Q: What does r²SCAN give for LiHo3Ge2O8F2 (C2/c, #15)?
A: The nearest neighbours (Ge–O) is 1.74 Å, the nearest neighbours (Li–O) is 2.08 Å and the nearest neighbours (Ho–F) is 2.21 Å.